Simulation summary

Compound, Space group, Theory, Volume [Å³ per atom]
CaTaN2, R-3m, r2SCAN+SOC, 12.0
Au₃Ga₆Sr₂, P6̄2m, MACE-MPA-0 (machine-learned potential), 22.1
AuCo₈, I4/mmm, EAM (force field), 11.8
H₃La, P6₃/mmc, hybrid DFT (HSE06), 12.2